{"compound": "monoclinic ZrO2, space group P21/c, doped with iron (18.8% of cation sites) and containing 4.69% compensating oxygen vacancies", "system": "no applied stress, one SQS realization with cell contents Zr26Fe6O61", "method": "r2SCAN+rVV10", "remark": "an electronic state is unsure", "effective coordination number around Fe": 5.0, "mean bond distance of Fe to its bonded neighbours [Å]": 1.997, "effective coordination number around Zr": 6.5, "mean bond distance of Zr to its bonded neighbours [Å]": 2.129, "effective coordination number around O": 3.3, "mean bond distance of O to its bonded neighbours [Å]": 2.105}